Calculated properties

At the MACE-MPA-0 (machine-learned potential) level, triclinic Cs2CdPbO4 (P1) shows a bulk elastic modulus of 65 GPa.